Calculated properties

CuAu-I ordered InGaAs2 (P-4m2) by r2SCAN+rVV10 with HSE06 band edges → p-type pinning level above the valence band edge -0.68 eV, n-type Fermi-level limit below the conduction band edge -0.82 eV
BaPt$_{2}$S$_{3}$ (P4$_{1}$2$_{1}$2, No. 92), Ba-site K by r2SCAN with HSE06 band edges → (0/-) charge transition level above the VBM 0.06 eV, (0/-) charge transition level below the CBM 2.01 eV
Ti$_{3}$P (P4$_{2}$/n, No. 86), (0 0 1) surface, Ti (out of TiP) termination above P (out of TiP) and Ti by r2SCAN meta-GGA → scalar surface stress ½ Tr f (positive if tensile) 1.0 N/m
NdNi2As2(001) (I4/mmm), terminated by a half-occupied layer of Nd over As by r2SCAN meta-GGA → WF 2.42 eV
Ti$_{5}$Ge (Cmmm, No. 65), (0 1 0) surface, TiGe termination above Ti and, on the other side, Ti termination above Ti and Ti by r2SCAN meta-GGA → surface energy γ̄ (mean of top and bottom surfaces) 1.57 J m-2, average isotropic surface stress (positive = tensile) 1.2 N/m
wolframite-type MgMoO4 (P2/c), (110) surface, ending in 2 O over MgMo, from the bulk band edges by r2SCAN meta-GGA → IP 8.28 eV
CuPt-ordered In2AsP (R3m), P on As's site, in the growth that favours it most by r2SCAN+rVV10 with HSE06 band edges → defect formation energy of the 0 charge state for E$_{F}$ at the valence band edge 0.14 eV
SnRuTe (P2$_{1}$/c, No. 14), (1 0 0) surface, Te termination above Ru by r2SCAN meta-GGA → WF 4.97 eV
PtSnTe (P2$_{1}$3, No. 198), (1 0 0) surface, SnTe termination above 2 Pt by r2SCAN meta-GGA → WF 4.62 eV
ordered CuAlSe$_{1.5}$S$_{0.5}$ (C2, No. 5), S on the Se site, growth environment most conducive to this defect, lattice site 4c (0.25, 0.73, 0.75) by r2SCAN with HSE06 band edges → energy of defect formation with the Fermi level at the gap centre 0.06 eV
SrZr$_{4}$(PO$_{4}$)$_{6}$ (R-3, No. 148), Sr interstitial by r2SCAN with HSE06 band edges (remark: further charges may be stable) → (2+/+) charge transition level above the VBM 5.33 eV, (2+/+) charge transition level below the CBM 1.08 eV
Zr$_{2}$Co$_{0.5}$Ir$_{0.5}$ (I4/mcm, No. 140), substitutionally disordered alloy by r2SCAN meta-GGA → mixing energy -1.3 meV/atom, solid-solution interaction parameter W -0.015 eV per shared site, calculated density 8.74 g/cm³, deviation from Vegard's law, (V − V$_{Vegard}$)/V$_{Vegard}$ 0.2 %
wurtzite AlN (P63mc), Hf on Al's site next to Hf on Al's site by HSE06 hybrid DFT → magnetic moment (q = +2) 0 μ_B, magnetic moment (q = +1) 1 μ_B, magnetic moment (q = -1) 1 μ_B, magnetic moment (q = -2) 0 μ_B
LiDySn (P63mc), (0001) surface, ending in half a plane of Dy over 3 Li and, on the other side, ending in half a plane of Dy over Li by r2SCAN meta-GGA → surface energy γ̄ (mean of top and bottom surfaces) 1.26 J m-2, average isotropic surface stress (positive = tensile) 0.1 N/m
Al2O3 (C2/m), Zn migration by the interstitial mechanism, θ-phase, charge +2 by r2SCAN meta-GGA → migration energy barrier along the [0 1 0] direction 0.88 eV, E$_{m}$ in the (2 0 -1) plane (upper bound) 1.59 eV, upper bound on the 3D migration barrier 2.05 eV
Mg3Si6P8 (P4332), S on P's site, site 24e at 0.11 0.14 0.38 by HSE06 hybrid DFT → (+/-) charge transition level above the VBM 2.03 eV, (+/-) charge transition level below the CBM 0.65 eV
cubic GaAs, defect pair of Ga-site Mg and As-site Te by r2SCAN meta-GGA → lowest energy found at a separation of 4.7 Å relative to the nearest-neighbor pair (charge state 0) 0.19 eV
geikielite (MgTiO$_{3}$) (R-3, No. 148), Mg-site Al by r2SCAN with HSE06 band edges (remark: further charges may be stable) → number of unpaired electrons per defect of charge +1 0.00, number of unpaired electrons per defect of charge 0 1
chalcopyrite AgInS$_{2}$, (1 0 2) surface, AgInS$_{2}$ termination above AgInS$_{2}$ by r2SCAN meta-GGA → surface formation energy 0.49 J m-2
MgCd2Te3 (Cc), Mg on Cd's site, site 4a at 0.0 0.42 0.0, in the growth that favours it most by r2SCAN+rVV10 with HSE06 band edges → energy of defect formation with the Fermi level at the gap centre 0.01 eV
MgAl$_{2}$TiO$_{6}$ (R3, No. 146), missing Mg atom by r2SCAN with HSE06 band edges → (-/2-) charge transition level above the VBM 1.94 eV, (-/2-) charge transition level below the CBM 3.30 eV
Hg$_{2}$GeO$_{4}$ (Fddd, No. 70), Hg-site Li by HSE06 hybrid DFT → (+/0) charge transition level above the VBM 0.59 eV, (+/0) charge transition level below the CBM 1.70 eV, (0/-) charge transition level above the VBM 0.65 eV, (0/-) charge transition level below the CBM 1.64 eV
2H-WS$_{2}$ (P6$_{3}$/mmc, No. 194), defect pair of S-site O and a H interstitial defect by HSE06 hybrid DFT → magnetic moment (q = +1) 0 μ_B, magnetic moment (q = 0) 1 μ_B
BaTb$_{2}$S$_{4}$ (Pnma, No. 62), S-site F, growth environment most conducive to this defect, lattice site 4c (0.48, 0.25, 0.28) by r2SCAN+rVV10 with HSE06 band edges → energy of defect formation with the Fermi level at the gap centre -0.28 eV